Calculations on a (110) slab of InZnY2 [#225] (slab thickness = 10.3 Å) with GGA-PBEsol (remark: doubtful) yield a near-Fermi-level density of states (DOS, window half-width ≈ 0.2 eV) of 0.954 states/eV per atom.

With PBEsol+D3, we obtain for the (110) surface of BeH2 [I-42d] (8.3 Å film) an electron affinity χ of 3.93 eV.

With r2SCAN+rVV10, we obtain for a neutral Pd-on-Te antisite (next to 3 Pd) in ZrPdTe4 [P-3m1] (24-atom cell) a near-Fermi-level density of states (DOS, window half-width ≈ 0.4 eV) of 0.355 states/eV per atom.

With PET-OMat-S (machine-learned potential), we obtain for Co6Ga5Al [Cmmm] a bulk modulus K of 172 GPa.

Calculations on a neutral indium antisite on the phosphorus site (In(P)) in InBPAs [#25] (supercell size: 32 atoms) with r²SCAN yield a near-Fermi-level density of states (DOS, window half-width ≈ 0.4 eV) of 0.123 states/eV per atom.

With r²SCAN, we obtain for a (10-11) slab of NiFe4 [#166] (slab thickness = 8.4 Å) a near-Fermi-level density of states (DOS, window half-width ≈ 0.2 eV) of 0.865 states/eV per atom, a spin polarisation in the vicinity of the Fermi level of -67.30 % and a maximum local spin moment of 3.112 Bohr magnetons.

With GGA-PBEsol, we obtain for Zn4Zr5Sc [#123] a bulk modulus K of 103 GPa.

With PET-MAD-S 1.6 (machine-learned potential), we obtain for Ag2AuSiSe4 [#121] a bulk modulus K of 54 GPa.

With r²SCAN, we obtain for the (110) surface of Ti3CuZn2 [P4/mmm] (5.9 Å film) a γ_surf of 1.85 J/m^2.

With r²SCAN, we obtain for UCs2I6 [#225] a V/N of 48.3 A^3/atom.

Calculations on Cr3C2 [#63] with OFR2 yield a near-Fermi-level density of states (DOS, window half-width ≈ 0.4 eV) of 0.784 states/eV per atom.

With HSE, we obtain for substitutional zirconium on the aluminum site (Zr(Al)) in AlTa4C3 MAX phase (25% Zr doping) a near-Fermi-level density of states (DOS, window half-width ≈ 0.4 eV) of 0.285 states/eV per atom.

Calculations on substitutional bismuth on the antimony site (Bi(Sb)) in a sheet of SbSe2 (1 out of 12) with r²SCAN yield a vacuum work function of 5.45 eV.

With HSE, we obtain for HfMo11Ge4 [Cc] (far pair) (remark: doubtful: it includes the strain energy of another functional's geometry) an energy change ΔE on forming the pair from isolated defects of 0.039 eV.

With HSE, we obtain for a (010) slab of Sn2Mg5 [#72] (slab thickness = 14.1 Å) (remark: doubtful: it includes the strain energy of another functional's geometry) a γ_surf of 0.62 J/m^2.

With HSE, we obtain for AlB2SbAs2 [#8] (remark: doubtful: it relaxed to a cell whose proportions differ from the given one's by over 8%) a V/N of 17.9 A^3/atom.

With GGA-PBEsol, we obtain for a (100) slab of ZrPdSb2 [#129] (slab thickness = 6.3 Å) a γ_surf of 1.10 J/m^2.

With GAM, we obtain for Se substituting for As (site 2 of 3) in Ga4Al2PAs5 [R3] (1 in 20) a calculated largest energy gap near the Fermi level of 1.003 eV and a calculated HOMO-LUMO energy gap ΔEHL of 0.000 eV.

With HSEsol+SOC, we obtain for the (100) surface of BaRuP [P4/nmm] (8.1 Å film) a vacuum work function of 3.06 eV.

Calculations on the (11-20) surface of TaNb2WC4 [R3m] (7.8 Å film) with r2SCAN+SOC yield a near-Fermi-level density of states (DOS, window half-width ≈ 0.2 eV) of 0.407 states/eV per atom.

Calculations on CdNaRbO2 [#15] with GGA-PBEsol (remark: doubtful) yield a mean electronic dielectric constant ε∞ of 3.879 and a long-wavelength refractive index n∞ averaged over polarisation directions of 1.970.

With HSE12, we obtain for the (010) surface of CsRbPdSe2 [Imm2] (15.2 Å film) an ionization energy of 4.66 eV.

With r2SCAN+D3(BJ), we obtain for a neutral Se-on-S antisite (site 1 of 4) in WMo3S4Se2Te2 [P3m1] (36-atom cell) an average outward displacement of the defect's nearest neighbors of 0.044 angstrom and a largest host-atom relaxation distance of 0.048 angstrom.

With r²SCAN, we obtain for a neutral tin antisite on the tellurium site (Sn(Te)) (next to 2 Ba and 4 Sn) in Sn2BaTe3 [#26] (supercell size: 24 atoms) a calculated HOMO-LUMO energy gap ΔEHL of 0.000 eV.

Calculations on a (110) slab of MoPAs [#12] (slab thickness = 5.9 Å) with HSE (remark: doubtful: it includes the strain energy of another functional's geometry) yield a γ_surf of 1.47 J/m^2.

Calculations on substitutional phosphorus on the selenium site (P(Se)) (site 5 of 5) in SnZr4Se5Te5 [#156] (1 out of 20) with r2SCAN+D3(BJ) yield an a of 3.886 angstrom, a c-axis length of 32.45 angstrom, an average bond length at the dopant site (3 nearest neighbors) of 2.538 angstrom and an atomic volume change ΔΩ/Ω0 of -0.468 %.

Calculations on a (100) slab of SnCdK2S4 [#82] (slab thickness = 10.9 Å) with HSE yield an electron affinity χ of 3.49 eV.

Calculations on a (110) slab of CuAgYLa [#99] (slab thickness = 10.0 Å) with HSE (remark: doubtful: it includes the strain energy of another functional's geometry) yield a γ_surf of 0.91 J/m^2.

Calculations on a (010) slab of BiCuBaSe3 [#11] (slab thickness = 8.3 Å) with GGA-PBEsol yield a γ_surf of 0.44 J/m^2.

With r²SCAN, we obtain for a neutral vacancy on the silicon sublattice (V(Si)) (site 1 of 2) in ZnBa2Si3 [#69] (supercell size: 24 atoms) a near-Fermi-level density of states (DOS, window half-width ≈ 0.4 eV) of 0.492 states/eV per atom.

Calculations on ZnHgCd2Te4 [#160] with r²SCAN yield an a of 4.556 angstrom and a c-axis length of 44.86 angstrom.

With r²SCAN, we obtain for SnPt5 [#65] a V/N of 16.0 A^3/atom.